Calculated properties

Be/Ge co-doped rocksalt AlN with 16.7% Be and 16.7% Ge on the cation sites, fully relaxed, single Al32Be8Ge8N48 SQS | r2SCAN+rVV10 (remark: not checked against measurements) | unit-cell parameter a 4.037 Å
non-crystalline Ga-Zn oxide of metal composition Ga:Zn = 1:1, O atom (bonded to 1 Ga and 3 Zn; 3.76 Å from the defect) at interstitial H (charge -1; as H on metal; nearest metals Zn at 1.7 Å, Zn at 1.7 Å, Ga at 3.1 Å, Ga at 3.2 Å and Ga at 3.4 Å) | DFT (r2SCAN) (remark: such values missed their lab check; a learned potential made the glass; usually not the lowest form at this charge) | ¹⁷O quadrupolar coupling constant C_Q -2.56 MHz | ηQ 0.65
non-crystalline In-Ga oxide of metal composition In:Ga = 1:5, O atom (bonded to 3 Ga at 1.81 to 2.13 Å), quenched structure 5, no defects | HSE06 on r2SCAN geometries (remark: such values missed their lab check; a learned potential made the glass) | ¹⁷O quadrupolar coupling constant C_Q 2.69 MHz
gas-phase oxidative addition Rh(hfac)(CO)2 + NH3 -> RhH(hfac)(NH2)(CO)2 (hfac = hexafluoroacetylacetonate), hfac: hexafluoroacetylacetonate | ωB97X-D3(BJ) | Rh Hirshfeld charge (first reactant) 0.25 e | N–H interatomic distance for the bond undergoing reaction in the second reactant 1.01 Å | second-reactant Mayer bond order for the N–H bond that undergoes reaction 1.00 | net atomic charge of N in the second reactant from Hirshfeld analysis -0.33 e
W atom inserted into amorphous HfO2, q = +3, midgap Fermi level, mean over the most stable site in each supercell | DFT (r2SCAN) (remark: not checked against measurements; a learned potential made the glass) | solution energy referenced to bulk W 2.03 eV | E_sol (ref. free W atom) -5.90 eV
HfZrO4 [Pc], Ga on Hf's site next to N on O's site, polar orthorhombic phase, Hf and Zr in alternate (001) planes, charge -1, spin 1/2, on the O site with 2 Hf and 1 Zr at a mean 2.11 Å, about C1 symmetry, nucleus: N with 1 Ga at 1.95 Å, 1 Hf at 2.22 Å and 1 Zr at 2.25 Å, part of the defect and with the most spin | PBEsol on HSE06 geometries (remark: this charge is never the stable one) | ¹⁴N isotropic hyperfine coupling constant 19.5 MHz | dipolar hyperfine coupling T of ¹⁴N (A∥ = A_iso + 2T) 35.0 MHz | e²Qq/h (¹⁴N) 4.90 MHz | Voronoi spin population of the atom 0.801 electrons
gaseous silylene (SiH2), Si atom (bonded to 2 H), isolated molecular species | all-electron r2SCAN ΔSCF on r2SCAN+rVV10 geometries | Si 2p3/2 XPS peak shift in binding energy, referenced to Si with 4 bonded H neighbours in SiH4 vapour 1.07 eV
interstitial H near the interface of Al2O3 on Si(001), 0.2 Å into the amorphous Al2O3 from interface 1, the upper (001) face of Si against Al2O3, bonded to 1 O at charge +1, bonded to 1 Si at charge -1 | DFT (r2SCAN) (remark: one site in one model; shallow levels aren't counted; includes a wider rearrangement of the stack; its depth differs with its charge) | equilibrium trap charge state with EF at Ev of Si 1 e | most stable charge state for a Fermi level at the Si conduction-band edge -1 e
a-SiO2 (4.1 F/nm²), etch step (*O)2SiF2 + CH3F(g) → (*O)SiF3 + *OCH3 (CH3F breaking the Si-O back bond; once the site has reacted with 1 HF), Si site with initial bond lengths Si-F 1.56, 1.57 Å and Si-O 1.60, 1.60 Å, breaking the 1.60 Å bond, 1.45 nm² cell | HSE06-D3(BJ)//r2SCAN+rVV10 (remark: r2SCAN+rVV10 missed its lab check on barriers; one patch of a glass that a learned potential made; one site of one small amorphous model; the surface is metastable, as it has a lower form) | intrinsic activation barrier (referenced to the adsorbed reactants) 2.62 eV | barrier height relative to the separated reactants 2.35 eV | back-reaction barrier 2.74 eV | overall activation energy (maximum energy increase from any state to any subsequent state) 2.62 eV
cubic SrTiO3, Rh(Ti) | DFT (r2SCAN) (remark: the spin is unsure) | unpaired electron count at charge +2 3 | unpaired electron count at charge +1 2 | unpaired electron count at charge 0 1 | unpaired electron count at charge -1 0.0 | μ_Rh in the PAW sphere at defect charge state q = +2 1.42 Bohr magnetons | μ_Rh in the PAW sphere at defect charge state q = +1 1.12 Bohr magnetons
In in place of one Ti atom 4.2 Å below the TiN(100) surface | BEEF-vdW on rescaled rev-vdW-DF2 geometries (remark: the same calculation in rev-vdW-DF2 missed its lab check on pure metals) | ΔE_sub (In from InH3(g) − 3/2 H2(g), Ti to Ti(s)) 4.01 eV
non-crystalline In-Zn oxide of metal composition In:Zn = 5:1, In atom (bonded to 6 O; 3.06 Å from the defect) at interstitial H (charge +1; as a hydroxyl; nearest metals Zn at 2.5 Å, In at 2.6 Å, In at 2.7 Å, In at 2.9 Å and In at 3.1 Å) | LAK on r2SCAN geometries (remark: such values missed their lab check, which had only other elements; a learned potential made the glass) | quadrupole coupling constant C_Q of ¹¹⁵In -141 MHz
non-crystalline In-Ga oxide of metal composition In:Ga = 1:2, O atom (bonded to 1 In and 2 Ga; 3.44 Å from the defect) at interstitial H (charge -1; as a hydroxyl; nearest metals Ga at 2.4 Å, Ga at 2.5 Å, Ga at 2.5 Å, In at 2.9 Å and Ga at 3.2 Å) | HSE06 on r2SCAN geometries (remark: such values missed their lab check; a learned potential made the glass; metals trap two of the electrons, and in HSE06 such forms are almost never as stable as charge +1) | ¹⁷O quadrupolar coupling constant C_Q 6.30 MHz
thermal ALD of CuAl on Al/Cu-terminated η2-CuAl(001) (axes b < c < a) from Cu(hfac)2, then Al(N(CH3)2)3, then H2, doses: 10 Pa for 2 s then 100 Pa for 10 s then 100 Pa for 10 s, with 5 s purges, hfac: hexafluoroacetylacetonate | a mean-field microkinetic model on r2SCAN+rVV10//rev-vdW-DF2 (worse than guessing on published processes) (remark: this model missed its lab check; the precursor already loosens a ligand as it lands; the model has no sink for the precursor's carbon, so any that stays limits growth; saturation is unsure, as dense layers rebuild the surface; no growth of CuAl, with solid C favoured; that may be false, as this functional puts deposition too far uphill; the co-reactant alone keeps depositing its own metal; not yet steady) | net Al gain per ALD cycle at a substrate temperature of 300 °C 0.00 atoms/nm² | net Cu gain per ALD cycle at a substrate temperature of 300 °C 0.00 atoms/nm²
Si(100) 2×1 with both atoms of every dimer bearing one H, etch step (*Si)2(*SiH)SiH + H2O(g) + H2O(g) → (*Si)2SiH(OH) + *SiH2 + H2O(g) (H2O breaking the Si-Si dimer bond, with a second H2O as the proton's relay), periodic surface cell, 1.18 nm² in area | rev-vdW-DF2//r2SCAN+rVV10 (remark: not checked against measurements) | co-adsorption energy of both molecules before reaction (negative if bound) -0.56 eV
amorphous In-Zn oxide (In:Zn = 1:3), O atom (bonded to 4 Zn at 1.95 to 2.02 Å), defect-free, quenched sample 5 | DFT (r2SCAN) (remark: such values missed their lab check; a learned potential made the glass) | ¹⁷O quadrupolar coupling constant C_Q -2.34 MHz | ηQ 0.55